Simulation summary

formula & symmetry & case & method & remark & result \\
\hline
AgAl$_{5}$Y$_{3}$ & P$\bar{6}$2m, #189 & - & GGA-PBEsol & - & softest optical mode frequency at q = 0 (negative if unstable) 106.2 1/cm; phonon-limited in-plane resistivity ρ$_{ab}$ at 300 K 35.35 μΩ-cm; ρ$_{c}$ (phonon-limited, 300 K) 37.79 μΩ-cm; electron-phonon coupling parameter 0.285; average distance an electron travels between collisions at 300 K 7.212 nm \\
InN & - & - & LDA & - & softest optical mode frequency at q = 0 (negative if unstable) 85.23 1/cm \\
layered LiNbO$_{2}$ & - & (10$\bar{1}$0) in-plane biaxial strain of +2%, no out-of-plane cell relaxation & HISS & - & calculated E$_{g}$^dir 2.552 eV; E(ε) − E(0) 9.337 meV atom⁻¹; half-trace of the in-plane stress tensor (compression negative) 7.656 GPa \\
Ba$_{2}$MoNZn & P4/mmm, #123 & - & SevenNet-l3i5 (machine-learned potential) & - & incompressibility 56 GPa \\
Ag$_{2}$IrMg$_{6}$ & P$\bar{3}$m1, #164 & - & GGA-PBEsol & - & incompressibility 63 GPa \\
CdMgSe$_{2}$TeZn & C2, #5 & - & GGA-PBEsol & - & ΔE$_{f}$ -0.70 eV atom⁻¹ \\
CHf$_{2}$N$_{3}$Ta$_{2}$ & Cmmm, #65 & - & GAM & - & electronic density of states near the Fermi level (within about 0.2 eV) 0.302 states/eV per atom \\
Cs5AuSOSe & P4mm & - & SevenNet-0 (machine-learned potential) & - & maximum phonon frequency at Γ (simulation cell) 524.5 1/cm \\
Ir2CuPtAl4 & C222 & - & PET-OMAD-S (machine-learned potential) & - & Voigt–Reuss–Hill shear modulus 88.44 GPa; VRH-averaged elastic modulus E 229.2 GPa; maximum phonon frequency at Γ (simulation cell) 475.6 1/cm; E$_{mix}$ (ref. IrCuAl$_{2}$ and IrPtAl$_{2}$, both Cmme) -26.32 meV atom⁻¹; ν$_{H}$ 0.296; isotropic aggregate V$_{P}$ 5.172 km s⁻¹ \\
N$_{3}$P$_{3}$Rb$_{2}$ & Fmmm, #69 & - & r²SCAN & - & atomic volume 25.4 Å³/atom \\
Al$_{2}$Ga$_{3}$N$_{4}$P & R3m, #160 & (10$\bar{1}$0)-plane biaxial strain: -1% & PET-OMAD-S (machine-learned potential) & - & softest optical mode frequency at q = 0 (negative if unstable) 69.22 1/cm \\
Br$_{4}$CsHfI$_{2}$Rb & Cm, #8 & - & B1WC & - & calculated band gap 3.72 eV \\
IrZr$_{2}$ & I4/mcm, #140 & +4.5% [100]/[001] shear strain & r2SCAN+SOC & - & electronic density of states near the Fermi level (within about 0.2 eV) 1.029 states/eV per atom; E(ε) − E(0) 5.435 meV atom⁻¹; τ 1.839 GPa \\
BSeTa & R$\bar{3}$m, #166 & - & BEEF-vdW & - & ΔE$_{f}$ -0.77 eV atom⁻¹ \\
CrMoNb & Imma, #74 & - & r²SCAN & - & calculated band gap 0.00 eV \\
BaS$_{6}$Ta$_{2}$ & P$\bar{3}$1m, #162 & - & SevenNet-l3i5 (machine-learned potential) & without LO-TO splitting & ω$_{max}$(Γ) 368 1/cm \\